DFT results

r2SCAN+rVV10 gives the (112) surface of LiCu2SbS4 (I-4) (remark: may be polar) a surface energy of 0.6 J/m².
DFT (r2SCAN) gives trigonal B6Hf2MgNa (P-3m1, #164) a net moment of 0.0 μB per atom.
RPBE predicts that the (111) surface of L12 Ni3Ge (Pm-3m) (remark: on (111), nearest to Ni) has a barrier to splitting gaseous CO2 in RPBE of 1.2 eV and a transition-state energy for splitting CO2 in RPBE of 1.20 eV.
DFT-PBEsol predicts that the (010) surface of HfTl (Cmcm) has a work function of 4.6 eV.
DFT-PBEsol gives orthorhombic Ge3Ir3Ni2 (Pbam, #55) a volume of 14 Å³ per atom.
r2SCAN+rVV10 gives a (1 0 0) slab of cubic AsNa3Se3 (P213, #198) an ionization potential of 4.9 eV.
DFT (r2SCAN) gives the (501) surface of Sc4WRu5 (P4/m) a work function of 3.6 eV.
DFT (r2SCAN) predicts that monoclinic Fe40TiZn7 (Cm, #8) has an energy of formation of 0.0 eV per atom.
hybrid DFT (HSE06) predicts that monoclinic Mg2O8PtSn2 (C2/m, #12) has a net moment of 0.0 μB per atom.
r2SCAN+rVV10 predicts that tetragonal Na2Si5Zn (I-42d, #122) has a volume of 19 Å³ per atom.
DFT (r2SCAN) gives WPt3 (R-3m) a volume of 15 Å³ per atom.
DFT (r2SCAN) gives tetragonal Nb3Pd7Te2 (P-4m2, #115) an energy of formation of -0.4 eV per atom.
a search for hops corrected in HSE06 (with a learned potential, which alone relaxed some or all structures) gives bismuthinite (Bi2S3) (ion: Li, by: interstitial, directions: 1) a migration barrier for interstitial Li along the easiest path, by HSE06 of 0.53 eV.
r2SCAN+rVV10 predicts that KSc2AsS2 (P-3m1) has a volume of 22 Å³ per atom.
DFT (r2SCAN) predicts that a (1 1 0) slab of cubic Ce3Ni3Sb4 (I-43d, #220) (remark: on (110), next to Ce and Ni) has an energy of CH4's fragments side by side in r2SCAN of 0.25 eV.
the study of a defect (r2SCAN, against HSE06's band edges) predicts that Cu-site Ni (Ni_{Cu}) in tetragonal CuLiS4SiZn (I-4, #82) has a defect's formation energy in mid-gap, under the growth that favours it of 0.49 eV.